Computed values

Crystal  Symmetry  Case  Method  Electron affinity χ [eV]
α-SnF2  C2/c  (110) surface, ending in Sn over F and SnF3, from the bulk band edges  HSE  1.98